CoPtAl2 (R3) | r2SCAN | density of states within about 0.4 eV of the Fermi level: 0.605 states/eV per atom